Calculated properties

Within DFT-LDA, Ni3P-type Ta$_3$Ge is found to have a shear modulus of 80 GPa and a modulus of elasticity of 215 GPa.
Within r²SCAN, L21 InAg₂Dy is found to have a shear modulus of 29 GPa and a modulus of elasticity of 77 GPa.